rev-vdW-DF2 gives chd adsorbed on Ru(0001) precovered with 9.8 O per nm² (1.02 nm² cell, chd: 1,3-cyclohexadiene) (remark: this method missed its lab check on clean surfaces; the layer rearranges into a higher form than its reference, and a lower one may exist) an adsorption energy (negative if bound) of -1.48 eV and a change in adsorption energy from the clean surface (positive if weaker) of 0.99 eV.

ωB97M-V//PBE0-D3(BJ) predicts that the gas-phase reaction MoBr5 → MoBr4 + Br (remark: unsure, as CCSD(T) disagrees) has a bond dissociation enthalpy at 298 K of 92.2 kJ/mol, a Gibbs energy of reaction at 298 K and 1 bar of 56 kJ/mol, a Gibbs energy of reaction at 500 K and 1 bar of 32 kJ/mol and a Gibbs energy of reaction at 700 K and 1 bar of 9 kJ/mol.

r²SCAN+rVV10 gives La-doped wurtzite Al0.75Sc0.25N with La on 16.7% of cation sites ((0001) film at +3% biaxial strain, one quasi-random Al28Sc12La8N48 cell, single domain) (remark: not checked against measurements) a piezoelectric constant e33 of 2.59 C/m², a piezoelectric constant e31 of -0.57 C/m², a piezoelectric constant e15 of -0.36 C/m² and a piezoelectric constant e31,f of a clamped film of -2.23 C/m².

ωB97X-D3(BJ) gives gaseous V(O)Me2⁺ (singlet, cation of: dimethyloxovanadium) a V-O distance of 1.523 Å, a V-C distance (center to ligand) of 1.935 Å, a C-V-C angle of 89 degrees and a C-V-O angle of 103 degrees.

r2SCAN predicts that P substituting for Si in alpha-quartz SiO2 (P3_221, trigonal) (net spin 1 μB at charge 0 and 0 μB at charge -1, in a metastable form at charge -1) (remark: one charge is never the lowest (negative U); such barriers missed their lab check, and real ones can be far lower) has a classical capture barrier from the configuration-coordinate curves (electron capture at charge 0) of 0.00 eV, a Marcus capture barrier (electron capture at charge 0) of 0.00 eV, a classical capture barrier from the configuration-coordinate curves (hole capture at charge -1) of 1.71 eV and a Marcus capture barrier (hole capture at charge -1) of 1.06 eV.

ωB97M-V without VV10//ωB97X-D3(BJ) predicts that gaseous CO (name: carbon monoxide) (remark: not checked against measurements) has a mean static electronic polarizability of 1.97 Å³.

LAK on r²SCAN geometries predicts that a Ga atom (neighbours O at 1.81, 1.85, 1.90 and 1.92 Å; nearest metal Ga at 2.73 Å; 4.51 Å from the defect) at an O vacancy (charge +1; the missing O was bonded to 1 In and 2 Ga; nearest metals In at 1.7 Å, Ga at 2.0 Å, Ga at 2.0 Å, Ga at 3.6 Å and Ga at 3.8 Å) in amorphous In-Ga-Zn-O (In:Ga:Zn = 1:2:1) (remark: not checked against measurements; a learned potential made the glass; the isotropic part lacks core polarization; this form is never the stable one in HSE06) has an isotropic ⁶⁹Ga hyperfine coupling of 41.3 MHz, a principal ⁶⁹Ga hyperfine value (smallest in size) of 39.5 MHz, a principal ⁶⁹Ga hyperfine value (middle in size) of 39.6 MHz and a principal ⁶⁹Ga hyperfine value (largest in size) of 45.0 MHz.

r²SCAN+rVV10 gives CH4 adsorbed on monolayer WSe2 (freestanding) (coverage 0.66 per nm², intact) a net Bader charge on the adsorbate of -0.01 e and a vacuum level shift on adsorption of -0.02 eV.

TASK on r²SCAN geometries predicts that Si3Ge (P-4m2) with Ga on 4.17% of the Si sites (1.5×10²¹ cm⁻³) (ordered alloy, periodic array of neutral dopants, site beside 2 Si and 2 Ge, at the undoped r2SCAN lattice, site symmetry mm2, no spin-orbit coupling) (remark: the same calculation in HSE06 missed its lab check; another form is close in energy, and other methods may prefer it) has an optical effective mass (undoped host with as many holes in rigid bands) of 0.344 m_e and a unscreened plasma energy (undoped host with as many holes in rigid bands) of 2.46 eV.

RPBE//rev-vdW-DF2 gives CH3CCH* dissociation to CH3CC* + H* on the CoAl(110) surface exposing both Al and Co (remark: not checked against measurements) a reaction energy (each species adsorbed separately) of 0.07 eV.

r²SCAN+rVV10 gives the reaction Y-O + H2O → Y-OH + H-O of one molecule with one Y-O bond in amorphous Y2Si2O7 (at one 2.19 Å bond picked as typical, with the attacked Y bonded to 7 O, and the leaving O to 1 Si and 2 Y at angles of 108° and 141° to the bond, at the transition state) (remark: a learned potential made the glass; other bonds change too; the attacked bond doesn't fully break) a Bader charge of the attacked Y of 2.28 e, a Bader charge of the leaving O of -1.52 e, a Bader charge of the molecule's O of -1.33 e and a Bader charge of the transferred H of 0.66 e.

r2SCAN predicts that an O atom (bonded to 3 In and 2 Zn; 3.43 Å from the defect) at an O vacancy holding two H (charge +2; as one H on metal and a hydroxyl; the missing O was bonded to 2 In and 2 Zn; nearest metals Zn at 2.0 Å, In at 2.1 Å, In at 2.6 Å, Zn at 3.0 Å and Zn at 3.0 Å) in amorphous indium-zinc oxide (1:2 In:Zn) (remark: not checked against measurements; a learned potential made the glass; without the cell's charged background, about 0.2 eV higher per unit of positive charge; with the core hole its sign may differ) has an initial-state O 1s binding-energy shift (relative to its element's mean in the defect-free film) of 0.36 eV and an initial-state O 1s binding-energy shift (relative to the same atom without the defect) of 0.11 eV.